Computed values

cubic In7GaP8 [F-43m], paired Ga-on-In and In-on-Ga antisites, charge: 0 by r2SCAN+rVV10 -> energy cost of swapping two nearby atoms -0.26 eV
Ba5Se4S [Immm], S on Se's site, site 4j at 0.5 0 0.1, in the growth that favours it most by r2SCAN+rVV10 with HSE06 band edges -> formation energy in the 0 charge state with the Fermi level at the valence band maximum 0.14 eV